First-principles data

HISS predicts that an As vacancy near the Al2O3/In-terminated InAs(001) interface (2.0 Å into the InAs from interface 1, the upper cation-terminated (001) face of InAs against Al2O3, at a site bonded to 4 In, Fermi level at the VBM of InAs, against grey As) (remark: one site in one model; a nearby site is lower; a lower state of another sort isn't counted; includes a wider rearrangement of the stack; the defect moves or rebonds away from this site; not converged with the cell's size; not checked against measurements) has a formation energy (charge +1) of 1.01 eV. r²SCAN gives C_Hf point defect close to the interface of amorphous HfO2 on amorphous InGaZn4O7 (1.2 Å into the amorphous HfO2 from interface 1, at a site bonded to 5 O, Fermi level at the VBM of amorphous InGaZn4O7, against graphite and hcp Hf) (remark: one site in one model; includes a wider rearrangement of the stack; not checked against measurements) a formation energy (charge +2) of 5.86 eV and a formation energy (charge +1) of 7.05 eV. rev-vdW-DF2 gives BH2 adsorbed on Ir(111) precovered with 3.1 acac per nm² (1.61 nm² cell, acac: acetylacetonate) (remark: this method missed its lab check on clean surfaces; the layer rearranges into a lower form than its reference; an adsorbed state may be short-lived; the layer has a lower arrangement that the search missed; the search may have missed a lower arrangement of the layer) a formation energy (against BH3(g) and H2(g)) of -1.80 eV. optB88-vdW//rev-vdW-DF2 predicts that CH3CH(CH)NCHCNC(CH3)CH3 on Co/Si-terminated CoSi2(110) (remark: the same calculation in rev-vdW-DF2 missed its lab check) has a formation energy (against CH4(g), NH3(g) and H2(g)) of 7.04 eV. RPBE//rev-vdW-DF2 gives AlI2 adsorbed on the Al/Cu-terminated (101) surface of θ-CuAl2 (remark: the same calculation in rev-vdW-DF2 missed its lab check) a formation energy (against Al(s), HI(g) and H2(g)) of -2.39 eV. HSE06 gives O-site N in amorphous Ga-Zn mixed oxide ([Ga]:[Zn] = 1:2) (parent site O, CN = 3: Ga 1.77 Å, Zn 1.90 Å, Zn 1.96 Å, Fermi level: CBM, references: ½N2, ½O2) (remark: a learned potential made the glass; not checked against measurements, and a related check on crystals missed; one site in one model) a formation energy (charge +1) of 5.50 eV and a formation energy (charge -1) of 3.80 eV. r²SCAN+rVV10//rev-vdW-DF2 predicts that Ta((CH3)3CN) adsorbed on Al-terminated Al3Ta(110) precovered with 17.2 Al per nm² (simulation cell of 1.4 nm² in the surface plane) (remark: the same calculation in rev-vdW-DF2 missed its lab check on clean surfaces; the surface itself rearranges; the layer rearranges into a higher form than its reference, and a lower one may exist; an adsorbed state may be short-lived) has a formation energy (against Ta(s), CH4(g), NH3(g) and H2(g)) of 3.99 eV and a change in adsorption energy from the clean surface (positive if weaker) of 0.50 eV. rev-vdW-DF2 gives CH3O on (CH3)3CN-precovered Mo(110) (2.9 (CH3)3CN/nm²) (simulation cell of 1.75 nm² in the surface plane) (remark: this method missed its lab check on clean surfaces) a formation energy (against CH4(g), H2O(g) and H2(g)) of -0.21 eV. optB88-vdW//rev-vdW-DF2 gives Al(CH3)Cl on η2-CuAl(001) with mixed Al/Cu termination (cell axes ordered b < c < a) (remark: the same calculation in rev-vdW-DF2 missed its lab check) a formation energy (against Al(s), CH4(g), HCl(g) and H2(g)) of -1.83 eV. HSE06 gives interstitial H in amorphous Al-Sn-Zn oxide (Al:Sn:Zn = 1:2:4) (mean over 4 sites with 1 Sn + 1 Zn around the site, Fermi level at the conduction band minimum, against ½H2) (remark: a learned potential made the glass; not checked against measurements) a formation energy (charge -1, counting only the hydride at -1) of 0.88 eV. optB88-vdW//rev-vdW-DF2 predicts that Ti(N(CH3)2)2Cl adsorbed on Si/Ti-terminated Ti5Si3(0001) (remark: the same calculation in rev-vdW-DF2 missed its lab check; the program warned about an electronic state) has a formation energy (against Ti(s), CH4(g), NH3(g), HCl(g) and H2(g)) of -2.16 eV. HISS predicts that an interstitial H atom close to the interface of a-Al2O3 with bixbyite-type In2O3(001) (0.6 Å into the amorphous Al2O3 from interface 2, bonded to 1 O at charge +1, bonded to 2 Al at charge -1, Fermi level at the VBM of bixbyite In2O3, against H2 molecules) (remark: one site in one model; not checked against measurements) has a formation energy (charge +1) of -4.08 eV and a formation energy (charge 0) of 2.42 eV. DD-PBE0 predicts that amorphous gallium zinc oxide (Ga:Zn = 2:1 in atomic ratio) with interstitial fluorine (site where it relaxes to a fluoride ion in the -1 charge state, F coordinated to Ga (1.92 Å) and Zn (2.09 Å), Fermi level at the CBM, relative to ½F2) (remark: a learned potential made the glass; not checked against measurements; one site in one model) has a formation energy (charge -1) of -4.36 eV. r²SCAN predicts that O interstitial near the o-HfO2(100)/a-SiO2 interface (4.8 Å into the amorphous SiO2 from interface 1, bonded to 2 Si at charge 0, bonded to 2 Si at charge -2, Fermi level at the VBM of orthorhombic HfO2, against O2 molecules) (remark: one site in one model; the defect moves or rebonds away from this site; its depth differs with its charge; not checked against measurements) has a formation energy (charge -1) of 3.99 eV and a formation energy (charge -2) of 5.76 eV. r²SCAN predicts that Cl_O in a-InGaZnO4 (cooling rate 270 K/ps) (O site coordinated by one Ga (1.84 Å), two Zn (2.05, 2.18 Å) and one In (2.14 Å) in the pristine host, Fermi level at CBM, relative to ½Cl2 and ½O2) (remark: a learned potential made the glass; not checked against measurements; one site in one model; includes a lasting rearrangement of the glass) has a formation energy (charge +1) of 1.81 eV. r²SCAN+rVV10//rev-vdW-DF2 gives O* on Si-terminated tetragonal WSi2(112) with additional Si preadsorbed at a coverage of 14.5 nm⁻² (simulation cell of 1.24 nm² in the surface plane) (remark: the same calculation in rev-vdW-DF2 missed its lab check on clean surfaces; the surface itself rearranges; the layer rearranges into a lower form than its reference; an adsorbed state may be short-lived; the search may have missed a lower arrangement of the layer) a formation energy (against H2O(g) and H2(g)) of -1.69 eV and a change in adsorption energy from the clean surface (positive if weaker) of -0.62 eV.